Calculated properties

Formula & Space group & System & Theory & Remark & Result \\
\hline
MoW2S9 & Cmmm & at p = 0.5 GPa & r2SCAN meta-GGA & - & density of states within about 0.4 eV of the Fermi level 0.547 states/eV per atom \\
GaBP2 & R3m & - & GW (G0W0@PBE) & - & calculated smallest direct gap 1.926 eV \\
NbBa2AlO6 & P4/mmm & - & r2SCAN meta-GGA & - & elastic constant C33 241.1 GPa; elastic constant C44 129.2 GPa \\
In3Ga4As3Sb4 & R3m & +1.5% uniaxial strain along [0001] & DFT (PBE) & - & lattice constant a 4.374 Å; lattice constant c 76.45 Å; density 5.250 g/cm³; mean distance to the nearest neighbour 2.642 Å; shortest distance from Ga to its first shell of neighbours 2.510 Å; longest distance from Ga to its first shell of neighbours 2.723 Å \\
VZrN2 & P-3m1 & (0001) plane strained biaxially by -4.5%, remaining dimensions unchanged & DFT-LDA & - & density of states within about 0.2 eV of the Fermi level 0.574 states/eV per atom; mean Fermi velocity 3.733 10⁵ m/s \\
In2AlAsSb2 & P3m1 & +2% biaxial strain in the (0001) plane & r2SCAN+rVV10 & doubtful: the gap is so narrow that the bands may be crossed or inverted & calculated band gap 0.07 eV \\
Bi2Y & Cmce & cell parameters taken from LaBi2 & DFT (PBE) & - & mean distance to the nearest neighbour 3.223 Å; mean distance from the Y site to its 9 nearest neighbours 3.465 Å \\
Ga2InP3 & C2221 & cell parameters taken from InGa2As3 & DFT (PBE) & - & calculated band gap 0.56 eV \\
SnGe6Pb & P3m1 & - & r2SCAN meta-GGA & - & energy of formation 0.16 eV per atom \\
Y2La4O9 & C2/m & - & RPBE & doubtful & hole mass (harmonic mean over directions) 2.012 m_e \\
Al2Ni2Gd5 & Pbam & - & PBE+U & - & largest spin moment on one atom 7.020 μB \\
NbScSr2O6 & Amm2 & +3% biaxial strain parallel to (010) & HSEsol & - & calculated smallest direct gap 3.272 eV \\